formula, system, theory, remark, "step line energy normalized to that of the B step (close-packed, triangular microfacet)"
nickel disilicide, "densely packed, square-faceted A step on the (111) facet, structure fluorite, unreconstructed, step height 1 layer", r²SCAN+rVV10 on rescaled PBEsol geometries, this method missed its lab check; not converged with the slab's thickness or the k-mesh, 1.97